First-principles data

crystal & space group & case & functional & remark & change in net magnetic moment per vacancy [Bohr magnetons] \\
\hline
Y2MgCd3As2Se4 & Pm & neutral Se vacancy & r2SCAN+rVV10 & - & 0.00 \\
ZnIn$_{2}$Ga$_{4}$SnN$_{8}$ & P$\bar{4}$ & neutral Ga monovacancy (VGa) & r2SCAN & unsure & 0.00 \\
NiAl$_{2}$O$_{4}$ & P1 & neutral O monovacancy (VO) & r2SCAN+U & - & 0.00 \\
Mg$_{2}$HfV$_{2}$O$_{6}$ & Pnma & neutral vanadium monovacancy (v$_{V}$) & r2SCAN+U & - & 1 \\
ScMgPd$_{2}$ & Fm$\bar{3}$m & neutral Pd monovacancy (VPd) & r2SCAN & - & 0.00 \\
TbHSe & P$\bar{6}$m2 & neutral Tb monovacancy (VTb) & r2SCAN & unsure; 4f moments left out & 0.00 \\
Ag$_{3}$PbZn$_{4}$In(AsO$_{4}$)$_{6}$ & C2 & neutral Zn monovacancy (VZn) & r2SCAN & unsure & 0.00 \\
PbZrO$_{4}$ & P2/c & neutral O monovacancy (VO) & r2SCANh & - & 0.00 \\